Q: What does GGA-PBE give for GeO₆Si₂ (C2, No. 5) (-0.75% uniaxial strain along [100]) (remark: doubtful)?
A: The orientationally averaged effective hole mass (harmonic average) is 3.550 m_e.